Within r²SCAN, KNaCmNbO5 (P4/nmm) is found to have an atomic volume of 14.9 A^3/atom.

Within r²SCAN, Pd2RhSc3 (No. 123) is found to have an atomic volume of 17.4 A^3/atom.